Task: estimate the rev-vdW-DF2 result for the band of the bend of OH bonded to Si (mixed with the Si-O stretch of OH bonded to Si; motion of the slab's own bonds; 2 modes per cell) at the reacting site before the step O-H* + SiMe3(NMe2) → O-SiMe3* + HNMe2 on α-cristobalite SiO₂(101) with a single-silanol density of 4.9 nm⁻² (1.6 nm² cell) (remark: such values missed their lab check in r2SCAN+rVV10).
Answer: harmonic vibrational frequency (intensity-weighted average) 976 cm⁻¹

Task: estimate the RPBE at r2SCAN's lattice result for a vacancy of O next to interstitial H in cubic Y2O3 in Ia-3 (charge +1, C1 symmetry, local vibrational mode: the highest of 3) (remark: the H fills the vacancy).
Answer: harmonic frequency 1087 cm⁻¹

Q: What does HSE06 at r2SCAN's lattice give for an O(P) center in zinc blende gallium phosphide in #216 (charge +1, C3v symmetry, local vibrational mode: the 2nd highest of 2 found about its light atoms, in a phonon gap) (remark: its lab check passed, but had no case like this)?
A: The vibrational wavenumber in the harmonic approximation using a cell with 64 sites and a single k point is 288 cm⁻¹.

Task: estimate the r2SCAN result for In on Ga's site next to interstitial F in wurtzite GaN in P63mc (charge -1, Cs symmetry, local vibrational mode: the 4th highest of 7 found about its light atoms, mostly of atoms other than the defect's F, in a phonon gap) (remark: its lab check passed, but had no case like this; further local modes may be missing).
Answer: harmonic frequency 520 cm⁻¹

Q: What does r2SCAN give for the Y(Al)-C(Al) associate in corundum (aluminum oxide) (charge +2, C1 symmetry, local vibrational mode: the 3rd highest of 3, mostly of atoms other than the defect's C) (remark: its lab check passed, but had no case like this)?
A: The harmonic frequency is 1059 cm⁻¹.

Q: What does PBEsol give for the band of the torsion of OH bonded to Si (2 modes per cell) at the reacting site before the step O-H* + SiMe3(NMe2) → O-SiMe3* + HNMe2 on Si(111)–OH at 100% coverage of the Si atop sites (1.2 nm² cell) (remark: an idealized termination; less sure, as it couples to atoms that were held)?
A: The harmonic vibrational frequency (intensity-weighted average) is 321 cm⁻¹.

Q: What does HSE06 at r2SCAN's lattice give for the Si(Hf)-Mg(Hf) associate in HfO₂ (hafnia) in #29 (charge -2, C1 symmetry, local vibrational mode: the 2nd highest of 2, mainly a stretch of O-Si) (remark: its lab check passed, but had no case like this; the structure may be metastable in r2SCAN; may lie within the host's longitudinal optical band)?
A: The harmonic frequency is 806 cm⁻¹.

Task: estimate the PBEsol result for the band of the skeletal bend at C bonded to O, two Ru and W (mixed with the skeletal bend at Ru bonded to C, O and 9 Ru; the 3rd highest in wavenumber of 3 such; one mode per cell) at the reacting site before the step W(CO)5* → W(CO)4* + CO* (earlier: W(CO)6 dissociates at its bond to CO) on adsorbate-free Ru(0001) (1.0 nm² cell) (remark: such values missed their lab check in r2SCAN+rVV10).
Answer: harmonic vibrational frequency 381 cm⁻¹

Task: estimate the PBEsol at r2SCAN's lattice result for the V(La)-Al(La) associate in hexagonal lanthana (charge -3, C1 but nearly Cs symmetry, local vibrational mode: the 3rd highest of 4) (remark: its lab check passed, but had no case like this).
Answer: harmonic frequency 608 cm⁻¹

Task: estimate the rev-vdW-DF2 result for the band of the C-H stretch of CH3 bonded to N (one mode per cell) at the reacting site before the step N-Hf(NH2)(NEtMe)2* + NH3 → N-Hf(NH2)2(NEtMe)* + HNEtMe (earlier: Hf(NEtMe)4 binds at N-H and loses NEtMe as HNEtMe, then NH3 replaces the grafted group's NEtMe with NH2, releasing HNEtMe) on β-Si₃N₄(0001) functionalized with NH₂ at 6.0/nm² and NH at 6.0/nm² (1.5 nm² cell) (remark: such values missed their lab check in r2SCAN+rVV10).
Answer: harmonic vibrational frequency 2997 cm⁻¹

Task: estimate the PBEsol at r2SCAN's lattice result for the Zr(In)-N(O) associate in cubic indium(III) oxide (charge 0, C1 symmetry, local vibrational mode: the only one) (remark: its lab check passed, but had no case like this).
Answer: harmonic frequency 686 cm⁻¹

Task: estimate the RPBE at r2SCAN's lattice result for the Hᵢ-N(O) associate in rhombohedral LAO (charge 0, C1 symmetry, local vibrational mode: the 2nd highest of 2, a bend or wag of H across its bond to N).
Answer: harmonic frequency 1008 cm⁻¹

Task: estimate the r2SCAN+rVV10 result for a loss peak (mostly the Si-H stretch of SiH bonded to three Mo) in the infrared difference spectrum (after less before, reacting groups only, field normal to the surface, 20 cm-1 line width) of the step SiH3* → SiH2* + H* (earlier: SiH4 dissociates at its bond to H) on adsorbate-free Mo(110) (1.1 nm² cell) (remark: such values missed their lab check in r2SCAN+rVV10; the product may have lower forms).
Answer: harmonic vibrational frequency 2200 cm⁻¹

Q: What does PBEsol give for the band of the bend of OH bonded to Al and Hf (the lower in wavenumber of 2 such; one mode per cell) at the reacting site after the step O-H* + HfCl4 → O-HfCl3* + HCl on AlN(10-10), with one OH on each top Al and one H on each top N (0.9 nm² cell) (remark: the product may have lower forms; less sure, as it couples to atoms that were held)?
A: The harmonic vibrational frequency is 720 cm⁻¹.

Q: What does r2SCAN give for Mg on Si's site next to Sc on Si's site in 4H-SiC in P63mc (4H polytype, charge -1, Cs symmetry, local vibrational mode: the 2nd highest of 3, mostly of atoms other than the defect's Mg, in a phonon gap) (remark: its lab check passed, but had no case like this; the ground state's spin is unsure)?
A: The harmonic frequency is 686 cm⁻¹ and the vibrational frequency in the harmonic approximation with magnesium-26 rather than magnesium-24 in the defect center is 685 cm⁻¹.

Task: estimate the r2SCAN result for the V(As)-C(As) associate in B3 aluminum arsenide (charge 0, Cs symmetry, local vibrational mode: the 7th highest of 11 found about its light atoms, mostly of atoms other than the defect's C, in a phonon gap) (remark: its lab check passed, but had no case like this; the defect has a further local mode, which wasn't calculated).
Answer: harmonic frequency 298 cm⁻¹